{"formula": "V2MoMn", "case": "thin film exposing the (110) face, about 8 Å thick, with iron in place of the outermost manganese", "xc": "r2SCAN", "remark": "doubtful", "electron work function [eV]": 4.73}
{"formula": "KH2N", "sg": "P21212, no. 18", "case": "neutral N vacancy defect, 32 atoms per supercell", "xc": "PBEsol", "remark": "doubtful: the cell isn't fully relaxed", "theoretical maximum gap around the Fermi energy [eV]": 2.072, "theoretical electronic gap between occupied and empty levels [eV]": 0.000}